Calculated properties

β-cristobalite SiO2 (space group I-42d), +1.6% biaxial strain in the (001) plane, other dimensions held / MACE-MPA-0 (machine-learned potential) / energy difference ΔE with respect to the unstrained lattice 1.256 meV per atom / ⟨σ∥⟩ (tension positive) 0.793 GPa
stibnite Sb2S3 (space group Pnma), +3% biaxial strain in the (001) plane / rVV10 / energy difference ΔE with respect to the unstrained lattice 8.304 meV per atom / ⟨σ∥⟩ (tension positive) 1.664 GPa
ordered ZnS₀.₂₅Se₀.₇₅ (space group I4̄2m), uniaxially strained by +2% along [001] / r²SCAN / energy difference ΔE with respect to the unstrained lattice 1.483 meV per atom / σ (uniaxial, tension positive) 1.110 GPa
delafossite AgAlO2 (space group R-3m), +1.6% biaxial strain in the (0001) plane, other dimensions held / rVV10 / energy difference ΔE with respect to the unstrained lattice 6.002 meV per atom / ⟨σ∥⟩ (tension positive) 5.411 GPa